Formula	Case	Functional	Remark	Result
bcc Mo(110)/S (7.1 atoms/nm²)/bcc Mo(110) interface	listed from the bottom up, close-packed rows parallel	r2SCAN	this method missed its lab check; an idealized interface; the parted faces rebuild	W<sub>sep</sub>,min 2.84 J m⁻²
the Σ37 (750)[001] symmetric tilt grain boundary in fcc Cu	-	r2SCAN	not checked against measurements	separation work 3.06 J m⁻²